First-principles data

cobalt monosilicide (CoSi) (P213), interstitial B atom, most stable site, B next to 3 Si and 4 Co, B taken from B2H6 with release of H2; r2SCAN+rVV10 on rescaled r2SCAN geometries (remark: not checked against measurements); energy of solution ΔE_sol (ZPE not included) 3.01 eV; E_sol incl. r2SCAN ZPE 2.70 eV
α-Al2O3 (R-3c), vanadium (V, which isn't a vacancy) on Al's site, charge -1, spin 3/2, about C3 symmetry, nucleus: Al with 6 O at 1.81 to 1.98 Å, 3.52 Å from the atom with the most spin, mean of 3 alike; HSE06 hybrid DFT (remark: the isotropic part lacks core polarization); ²⁷Al Fermi contact coupling A_iso 3.25 MHz; ²⁷Al anisotropic hyperfine constant b (A∥ = a + 2b) 0.55 MHz
amorphous ternary oxide containing indium and gallium in a mole ratio of 2 to 1, O atom (bonded to 3 In and 1 Ga at 1.93 to 2.27 Å), defect-free, quenched sample 8; r2SCAN meta-GGA (remark: such values missed their lab check; a learned potential made the glass); C_Q(¹⁷O) -2.35 MHz; η (EFG) 0.50
zirconium disilicide (ZrSi2) (Cmcm), bound B–vacancy pair, with the vacancy on the Si site,, the lowest of the inequivalent Si sites; r2SCAN meta-GGA (remark: not checked against measurements); common logarithm of the vacancy content per matrix atom that puts half of the B in B–vacancy complexes at 100 °C -41.4; common logarithm of the vacancy content per matrix atom that puts half of the B in B–vacancy complexes at 400 °C -23.2; common logarithm of the vacancy content per matrix atom that puts half of the B in B–vacancy complexes at 800 °C -14.8
unsupported 6-cation-layer ZrO2 (001) slab cleaved from the antipolar Pbca phase, indexed on a 10.1 × 5.3 × 5.1 Å cell, bare, doped with 2 Al for Zr and 1 O vacancy per 53 Å² cell, dopants in the outermost cation layer; PBEsol on r2SCAN+rVV10 geometries (remark: not checked against measurements); Al solution energy referenced to α-Al2O3 and m-ZrO2 0.206 eV per Al; change in the vacuum level difference across the slab relative to the undoped slab (surface closer to the dopants minus surface farther away) -0.03 eV
clean GaAs(110), F atom (bonded to As of the surface) of reacted F2 (split into F (on As) and F (on Ga)), coverage 0.74 per nm²; r2SCAN ΔSCF on r2SCAN+rVV10 geometries (remark: its lab check passed, but had no case like this; other products may be lower); F 1s binding energy (referenced to the vacuum level of the adsorbate-free surface, calibrated to one measured line) 689.38 eV
layered hexagonal (held flat) GaN with Ca on 8.33% of the cation sites and Hf on 8.33% of the cation sites, clamped to the wurtzite phase's (0001) plane at -2% biaxial strain, one quasi-random Ga40Ca4Hf4N48 cell; r2SCAN+rVV10 (remark: not checked against measurements); lattice parameter a 3.197 angstrom; lattice constant c 5.313 angstrom
step RuCl2(CO)3* + H* → RuCl(CO)3* + HCl* on Ru(0001) with a preadsorbed H coverage of 9.8 nm⁻², 1.02 nm² cell; harmonic transition-state theory on r2SCAN+rVV10//rev-vdW-DF2 (remark: the same calculation in rev-vdW-DF2 missed its lab check on clean surfaces' barriers; the barrier may be too high, as the path starts above the reactants' lowest state; the barrier may be too low, as DFT didn't follow the whole path; DFT didn't follow the whole path; may be too fast, as any rise to the separated fragments isn't counted); log10(k_f/s⁻¹) at 200 °C, per site at unit coverages -3.9; log10(k_f/s⁻¹) at 300 °C, per site at unit coverages -0.9; log10(k_f/s⁻¹) at 400 °C, per site at unit coverages 1.2